clean 2×1 Ge(001) with all top-layer sites occupied by silicon, reaction SiH3CH3(g) → SiH2CH3* + H* (dissociative adsorption) at the two atoms of one dimer (bare Si and bare Si), surface supercell of 2.56 nm²
functional: RPBE//r2SCAN+rVV10
remark: r2SCAN+rVV10 missed its lab check on barriers
ΔE‡ (from the adsorbed state): 0.19 eV
energy of the transition state above the separated reactants: 0.28 eV
reverse activation energy: 1.91 eV
ΔE‡_overall, largest rise from any state to a subsequent one: 0.28 eV

attack of HCl(aq) that breaks the Si–N bond of Si(NH₂)₃-N(SiH₃)₂ (a cluster representing silicon nitride), 1 M pre-complexed etchant, +3 explicit H2O, direct reaction, no adduct formed
functional: ωB97M-V/SMD//B3LYP-D4
remark: this method missed its lab check
ΔG of the reactant complex vs. separated reactants (25 °C): -26.7 kJ/mol
free energy of activation (ΔG‡) measured from the separate reactants for replacing the Si-N bond with Si-Cl at 25 °C: 55.7 kJ/mol
Gibbs free energy of the product complex relative to the separated reactants at 25 °C: -39.4 kJ/mol

reaction Ir(EtCp)(CO)2* + H* → Ir(CO)2* + EtCpH* on Ir(111), EtCpH: 1-ethylcyclopentadiene
functional: rev-vdW-DF2
remark: the saddle is only one stage's, and another may be higher; DFT didn't follow the whole path
r(Ir···C) of the scissile bond in the transition structure: 2.31 Å
length of the forming C-H bond in the transition state: 1.13 Å
modulus of the imaginary harmonic frequency of the transition structure on a rigid slab: 130 cm^-1
net Bader charge on the adsorbate in the activated complex: -0.32 e
ΔZPE‡ (forward): 0.02 eV

amorphous phase of In-Ga-Zn-O with 4:1:1 cation stoichiometry, In atom (neighbours O at 2.07, 2.11, 2.12 and 2.29 Å; H at 2.40 Å; nearest metal Zn at 2.90 Å; 1.94 Å from the defect) at an O vacancy holding one H (charge 0; as H on metal; the missing O was bonded to 2 In, 1 Ga and 1 Zn; nearest metals Zn at 1.9 Å, In at 1.9 Å, Zn at 2.7 Å, In at 2.7 Å and In at 3.5 Å)
functional: LAK on r2SCAN geometries
remark: a learned potential made the glass; it may ionize in a larger cell; this form is never the stable one in HSE06
s-like net spin within the atom's PAW radius: 0.052 electrons
p-projected spin density integrated over the atomic PAW sphere: 0.047 electrons
atomic d spin population ρd within the PAW radius: 0.009 electrons

tantalum metal [Im3̄m, no. 229], Pd substitutional (Pd_Ta)
functional: LAK + defect scattering theory
Δρ0/c in the dilute limit: 3.54 μΩ cm per at.%

one tantalum atom incorporated on the tungsten sublattice of tetragonal WSi₂ at 3.1 Å below the silicon-terminated (112) face
functional: rev-vdW-DF2
Ta z-coordinate relative to the top atoms of the clean slab (positive towards vacuum): -3.08 Å
deviation of the tantalum atom from the regular lattice position: 0.05 Å
d_min(Ta–Si): 2.64 Å
d_min(Ta–W): 3.16 Å
Ta Bader charge: 0.77 e
maximum host-atom displacement: 0.29 Å

Ru (0001), bare, 1-octanethiol adsorbed, 1.57 nm² supercell, gas pressure 10 Pa
functional: transition-state theory on optB88-vdW//r2SCAN+rVV10
remark: not checked against measurements; crowded by its periodic images
log10 θeq of the intact molecule at 250 °C, neglecting reactions: 0.0

the aqueous cleavage of the Si-Si bond of Si(SiH3)(SnH3)(OH)-SiH3 (a cluster model of SiGeSn) by water, 3 further explicit waters, in pure water, direct path with no adduct
functional: r2SCAN-D4/SMD//B3LYP-D4
remark: this method missed its lab check
ΔG of the reactant complex vs. separated reactants (25 °C): 9.4 kJ/mol
ΔG‡ relative to separated reactants at 25 °C (TS1: Si–O forming, Si–Si breaking, H transfer): 113.5 kJ/mol
Gibbs free energy of the intermediate (bond cleaved, new group on the central atom) relative to the separated reactants at 25 °C: 90.3 kJ/mol
free energy of the second transition state (2 hydrogen transfers) with respect to the isolated reactants at 25 °C: 112.8 kJ/mol
Gibbs free energy of the product complex relative to the separated reactants at 25 °C: -65.2 kJ/mol

wurtzite ZnO [P63mc], Si on Zn's site next to a vacancy of Zn, charge 0, atom: Si with 4 O at 1.62 to 1.68 Å, part of the defect
functional: PBEsol ΔSCF on r2SCAN geometries
remark: such values missed their lab check; the frozen core may make Si's shifts 10 to 20% too large
Si 2p binding energy minus that of silicon substituting for zinc in charge state +2: -0.87 eV

amorphous InGaZnO4 of low density (5.53 g/cm³), In atom (neighbours O at 2.08, 2.09, 2.17, 2.18 and 2.23 Å; nearest metal Ga at 2.96 Å; 4.73 Å from the defect) at an O vacancy holding one H (charge 0; as H on metal; the missing O was bonded to 3 In and 1 Ga; nearest metals In at 1.9 Å, Zn at 2.1 Å, In at 2.3 Å, Ga at 3.0 Å and Ga at 3.5 Å)
functional: HSE06 on r2SCAN geometries
remark: a learned potential made the glass; this form is never the stable one in HSE06
s-like net spin within the atom's PAW radius: 0.004 electrons
p-projected spin density integrated over the atomic PAW sphere: 0.001 electrons
atomic d spin population ρd within the PAW radius: 0.000 electrons

Fd-3m silicon host with arsenic impurities at 3.12% occupancy of the Si site (1.5×10²¹ cm⁻³), neutral dopants in a periodic supercell, undoped r2SCAN lattice parameters, without SOC
functional: r2SCAN meta-GGA
remark: not checked against measurements
band velocity renormalization v/v_undoped at the Fermi surface (corrected for Brillouin-zone folding): 0.99
Bloch spectral weight of the unfolded band at the Fermi level EF: 89 %
As-projected weight of the band at EF: 6.8 %
projected weight of the undoped band on the atom to be replaced, at the Fermi surface: 3.1 %

solution-phase reaction HF + GeH₂(OH)(SiH₃) → GeH₂F(OH) + SiH₄ (solvent: water), non-ionized species at 1 mol·L⁻¹ in pure water, solvent not modeled explicitly
functional: ωB97M-V/SMD//B3LYP-D4
remark: checked against only a few measurements; the continuum hydrates HF too weakly
ΔG of reaction (25 °C): -67.6 kJ/mol
ΔE_rxn (electronic): -61.8 kJ/mol

ZB gallium(III) arsenide, substitutional N on the As site (N_As), in the q = 0 charge state
functional: r2SCAN meta-GGA
mean Bader charge per atom for 4 Ga atoms lying 2.1 Å from the defect center: 0.87 e
mean Bader charge per atom for 11 As atoms lying 3.9 Å from the defect center: -0.67 e
mean Bader charge per atom for 4 Ga atoms lying 4.7 Å from the defect center: 0.66 e

clean NiAl(110), surface Ni atom (bonded to H, 6 Al and 4 Ni; 0.2 Å below the adsorbate-free surface's top heavy atom; one of 2 alike) beside reacted AsH3 (split into AsH (on Al and Ni) and 2 × H (on Ni)), coverage 1.08 × 10¹⁴ cm⁻²
functional: PBEsol ΔSCF on r2SCAN+rVV10 geometries
remark: its lab check passed, but had no case like this; other products may be lower
Ni 2p3/2 BE (vs. EF, one-point calibration to experiment): 852.73 eV
ΔBE(Ni 2p3/2) vs. the substrate peak: -0.14 eV

PtSi [Pnma], (201) surface, outer planes as cut: Pt/Si/Pt/Pt at depths of 0.0/0.2/0.3/1.3 Å, axes: 5.7 × 3.6 × 6.0 Å
functional: RPBE//rev-vdW-DF2
remark: not checked against measurements
specific surface energy (at mid-range chemical potentials): 1.43 J m-2

an extra Ti atom in amorphous Ru70Ta30, relaxed from the largest voids, mean over sites
functional: PBEsol on r2SCAN geometries
remark: not checked against measurements; a learned potential made the glass; some hops end in hardly any well
solution energy at the easiest hop's saddle against bulk Ti: 0.89 eV